Calculated properties

[LAK on r²SCAN geometries] a-InGaZnO (In:Ga:Zn = 2:3:1), O atom (bonded to 2 In and 1 Ga; 3.29 Å from the defect) at an O vacancy holding one H (charge -1; as H on metal; the missing O was bonded to 2 In and 2 Ga; nearest metals In at 1.6 Å, In at 2.1 Å, Ga at 2.2 Å, Ga at 2.3 Å and Zn at 3.4 Å) (remark: such values missed their lab check; a learned potential made the glass; metals trap two of the electrons, and in HSE06 such forms are almost never as stable as charge +1): quadrupole coupling C_Q of ¹⁷O = 3.72 MHz
[r²SCAN+rVV10] Q³ α-cristobalite SiO2(101) surface (4.9 SiOH nm⁻²), band of the Si-O stretch of OH bonded to Hf and Si (one mode per cell) at the reacting site before the step O-HfCl3* + glycol → O-HfCl2(OCH2CH2OH)* + HCl (earlier: HfCl4 binds at O-H and loses Cl as HCl), cell area 1.6 nm² (remark: such values missed their lab check in r2SCAN+rVV10; less sure, as it couples to atoms that were held): harmonic wavenumber = 829 cm-1, harmonic wavenumber with D in place of H = 809 cm-1
[r²SCAN+rVV10//rev-vdW-DF2] elementary step Ir(CH2CHCH2)3* + H* ⟶ Ir(CH2CHCH2)2* + CH3CHCH2* on H-precovered Ir(211) at 5.5 H per nm², surface cell area 1.82 nm² (remark: the same calculation in rev-vdW-DF2 missed its lab check on clean surfaces' barriers; only an estimate, as no saddle converged; the clean surface's cell may differ in width; the clean surface's value is doubtful): energy of the transition state less that on the clean surface, both relative to the gas = 1.53 eV
[DFT (r2SCAN)] Ga-Zn-O in the amorphous phase (Ga:Zn at. ratio 2:1), O atom (neighbours Ga at 1.87 Å (which has 3 O), Zn at 1.87 Å (4 O), Zn at 1.96 Å (4 O); 3.17 Å from the defect) at an O vacancy holding one H (charge 0; as H on metal; the missing O was bonded to 3 Ga; nearest metals Ga at 1.7 Å, Ga at 2.0 Å, Ga at 2.0 Å, Zn at 3.5 Å and Ga at 3.5 Å) (remark: a learned potential made the glass; this form is never the stable one in HSE06): net s spin on the atom (in its PAW sphere) = 0.008 electrons, net p spin on the atom (in its PAW sphere) = 0.068 electrons
[HSE06-D3(BJ)//r²SCAN+rVV10] Ge(111):H (1 H per top Ge), etch step (*Ge)3GeH + H(g) → (*Ge)2GeH2 + *Ge• (H• breaking the Ge-Ge back bond), 1.25 nm² surface cell (remark: not checked against measurements): reaction energy (from the separated reactants to the product) = -0.74 eV
[PBEsol on rescaled r²SCAN geometries] Cu (space group Fm-3m), pair of substitutional cobalt (replacing copper) and interstitial boron atoms, 108-site supercell, pair separation 4.04 Å, 1 common host neighbor, B coordinated by 6 Cu (remark: not checked against measurements; the lone B has another site of nearly the same energy): binding energy (positive if they attract) = 0.031 eV
[r²SCAN with a full core hole] amorphous In-Ga-Zn oxide (In:Ga:Zn = 2:1:3), O atom (neighbours In at 2.16 Å (which has 6 O), In at 2.17 Å (6 O), In at 2.19 Å (5 O), In at 2.20 Å (5 O); 2.98 Å from the defect) at an O vacancy (charge +2; the missing O was bonded to 2 In and 2 Zn; nearest metals In at 2.3 Å, In at 2.6 Å, Zn at 2.7 Å, Zn at 3.0 Å and Zn at 3.1 Å) (remark: such values missed their lab check; a learned potential made the glass): shift of the onset of the O K-edge absorption (relative to the same atom without the defect) = -0.22 eV, shift of the centroid of the O K-edge absorption (relative to the same atom without the defect) = 0.03 eV
[r²SCAN+rVV10] OH-covered monoclinic HfO2(-111) (2.3 terminal OH nm⁻², 2.3 bridging OH nm⁻²), gain peak (mostly the C-H stretch of CH bonded to two C and Ru; the higher in wavenumber of 2 such) in the infrared difference spectrum (after less before, reacting groups only, field normal to the surface, 20 cm-1 line width) of the step O-H* + Ru(EtCp)(dmpd) → O-Ru(EtCp)* + Hdmpd (dmpd = 2,4-dimethylpentadienyl), cell area 1.3 nm² (remark: not checked against measurements; the product may have lower forms): infrared intensity gained (per cell, as that of one line of the same height) = 1.3 km/mol
[r²SCAN (VASP)] Al3Sc (space group Pm-3m), W on Al's site at the coherent twin boundary on (111), a mirror twin: Bader charge of W (on the site nearest the fault plane) = -2.4 e, shortest W-Al distance (on the site nearest the fault plane) = 2.752 Å, displacement of W off its site (on the site nearest the fault plane) = 0.18 Å, Bader charge of W (far from the fault) = -2.2 e, shortest W-Al distance (far from the fault) = 2.788 Å, displacement of W off its site (far from the fault) = 0.00 Å
[r²SCAN+rVV10] initially bare Si(100), with buckled dimers (p(2×2)), after adsorbing 13.5 F per nm², 1.18 nm² cell (remark: a rebuilt layer, which a real surface needn't reach): mean Bader charge (added F bonded to 1 Si) = -0.86 e, mean F-Si bond length (added F bonded to 1 Si) = 1.584 Å
[rev-vdW-DF2//r²SCAN+rVV10] diamond(001) (2×1), H-covered apart from the site, reaction C2H2(g) → C2H2* (addition to dangling bonds; one C atom bonds to each site) at the two atoms of one dimer (bare C and bare C), 1.01 nm² surface cell (remark: not checked against measurements): adsorption energy before reaction (negative if bound) = -0.22 eV, reaction energy (from the separated reactants to the product) = -3.59 eV
[RPBE on rescaled rev-vdW-DF2 geometries] N diffusion in tetragonal WSi2 from the subsurface toward the Si-terminated (112) facet, N coverage 9.7 atoms/nm² (8 per cell), most weakly bound atom moving from its most stable subsurface site (depth ≤ 2.15 Å) to its most stable surface site, the rest staying adsorbed (remark: not checked against measurements; the layer reconstructs the surface, and other reconstructions may be lower; the highest saddle may be that of a move along the surface): overall barrier (without zero-point energy) = 0.98 eV